compound; symmetry; system; observed; functional; remark; result
Cu2AgNi; #99; -; -; SevenNet-0 (machine-learned potential); -; lowest zone-center optical phonon frequency (negative if imaginary) 89.43 cm^-1
NiSi2; Fm-3m; +1.5% shear strain between [001] and [110]; -; revPBE; -; "density of states within about 0.2 eV of the Fermi energy 0.306 states/eV per atom; mean Fermi velocity ⟨vF⟩ 6.814 10⁵ m/s"
SiGa; I-4m2; -; -; PBE; -; "density of states within about 0.2 eV of the Fermi energy 0.437 states/eV per atom; mean Fermi velocity ⟨vF⟩ 11.44 10⁵ m/s"
CuPt-ordered Ga0.5Al0.5As; -; -; -; PBEsol; -; calculated Eg^dir 0.603 eV
rock-salt NaH; -; -; density 1.396 g/cm³ (rock-salt), a = 4.89 Å (rock salt); PBEsol; -; "density 1.449 g/cc; mean NN distance 2.396 Å; a 4.792 Å; avg. NN distance at the H site (6 neighbors) 2.396 Å"
Pb4SSe3; Pmm2; -; -; LDA; doubtful: it includes the strain energy of another functional's geometry; E_f -0.52 eV atom⁻¹
SnCo2LuGe; #107; -; -; PET-OMat-S (machine-learned potential); without LO-TO splitting; highest phonon wavenumber at q = 0 (without LO–TO splitting) 298 cm^-1
In6ScLa; #123; (001) plane strained biaxially by +2.4%; -; PBEsol; -; out-of-plane strain ε⊥ for the (001) orientation -1.801 %